DFT results

When the H-transfer step from adsorbed CH3C(CH2)(O)C(CH2)CH2 to the Ru(10-11) surface, CH3C(CH2)(O)C(CH2)CH2* → CH3C(CH2)(O)C(CH)CH2* + H* is calculated with RPBE//rev-vdW-DF2, the activation barrier from the adsorbed reactant is 0.54 eV.
When the reaction dmbd* → CH3C(CH2)C(CH2)CH2* + H* on Ru/Si-terminated CsCl-type RuSi(110) (dmbd: 2,3-dimethylbutadiene) is calculated with optB88-vdW//rev-vdW-DF2 (remark: the same calculation in rev-vdW-DF2 missed its lab check), the activation barrier from the adsorbed reactant is 0.88 eV and the energy of the transition state relative to the gas-phase reactant is -0.54 eV.
When the reaction Al(CH3CH(CH2)CH3)Br2* → Al(CH3CH(CH2)CH3)Br* + Br* on Al/Sc-terminated Al3Sc(111) is calculated with r2SCAN+rVV10//rev-vdW-DF2 (remark: the same calculation in rev-vdW-DF2 missed its lab check), the activation barrier from the adsorbed reactant is 0.07 eV and the energy of the transition state relative to the gas-phase reactant is -2.08 eV.
We ran r2SCAN+rVV10//rev-vdW-DF2 on the reaction Al(N(CH3)2)2(dmap)* → Al(N(CH3)2)2* + dmap* on Al/Ni-terminated NiAl(110) (dmap: 1-dimethylamino-2-propoxide) (remark: the same calculation in rev-vdW-DF2 missed its lab check) and found that its activation barrier from the adsorbed reactant is 1.13 eV and its energy of the transition state relative to the gas-phase reactant is -1.55 eV.
When TaCl3(ads) → TaCl2(ads) + Cl(ads) on ε-TaN(10-11) (N termination) is calculated with optB88-vdW//rev-vdW-DF2 (remark: the same calculation in rev-vdW-DF2 missed its lab check), the activation barrier from the adsorbed reactant is 0.28 eV and the energy of the transition state relative to the gas-phase reactant is -5.42 eV.
We ran RPBE//rev-vdW-DF2 on the dissociation of SiBrCl* into SiBr* and Cl* on the Si-terminated TiSi(210) surface (lattice parameters b < c < a) and found that its activation barrier from the adsorbed reactant is 0.18 eV.
We ran r2SCAN+rVV10//rev-vdW-DF2 on CHCC* → CH* + C2* on Co/Si-terminated CoSi(100) (remark: the same calculation in rev-vdW-DF2 missed its lab check; the slab's lower magnetic state isn't used) and found that its activation barrier from the adsorbed reactant is 1.60 eV.
We ran RPBE//rev-vdW-DF2 on the dissociation of adsorbed CH2N into adsorbed HCN and H on the N/Ti-terminated TiN(100) surface (remark: the top lies below the separated reactants or products) and found that its activation barrier from the adsorbed reactant is 1.03 eV.
When the elementary step SiCl2I* → SiCl2* + I* on the Si-terminated (011) surface of PtSi (axes b < a < c) is calculated with r2SCAN+rVV10//rev-vdW-DF2 (remark: the same calculation in rev-vdW-DF2 missed its lab check), the activation barrier from the adsorbed reactant is 0.20 eV.
When the I-transfer step from adsorbed SiH2I2 to the Cu(111) surface, SiH2I2* → SiH2I* + I* is calculated with optB88-vdW//rev-vdW-DF2 (remark: the same calculation in rev-vdW-DF2 missed its lab check; an adsorbate has partly split; it probably has a faster way to split), the activation barrier from the adsorbed reactant is 0.02 eV.
When the H-transfer step from adsorbed CHCHCHCCHCO to the Ir(111) surface, CHCHCHCCHCO* → CCHCHCCHCO* + H* is calculated with optB88-vdW//rev-vdW-DF2 (remark: the same calculation in rev-vdW-DF2 missed its lab check), the activation barrier from the adsorbed reactant is 0.56 eV.
We ran optB88-vdW//rev-vdW-DF2 on the reaction Ta(N(CH3)2)2* → Ta(N(CH3)2)* + N(CH3)2* on Si-terminated TaSi2(10-12) (remark: the same calculation in rev-vdW-DF2 missed its lab check) and found that its activation barrier from the adsorbed reactant is 0.59 eV.